r2SCAN with semicore states gives an O atom (bonded to 2 In and 1 Ga at 1.85 to 2.35 Å) in low-density a-InGaZnO₄ (ρ = 5.53 g/cm³) (non-defective cell, melt-quench realization 5) (remark: such values missed their lab check; a learned potential made the glass) a quadrupole coupling C_Q of ¹⁷O of 6.02 MHz.
harmonic transition-state theory on r2SCAN+rVV10//rev-vdW-DF2 gives the reaction Ir(CH3NC(CH3)NCH2)* → Ir* + CH3NC(CH3)NCH2* on Al/Ir-terminated IrAl(110) (remark: the same calculation in rev-vdW-DF2 missed its lab check on barriers; the barrier may be too low, as DFT didn't follow the whole path) a log10 of the forward rate constant in s⁻¹ (200 °C) of 2.8, a log10 of the forward rate constant in s⁻¹ (300 °C) of 4.6, a log10 of the forward rate constant in s⁻¹ (400 °C) of 5.8 and a log10 of the backward rate constant in s⁻¹ (300 °C, per site at unit coverages) of 5.4.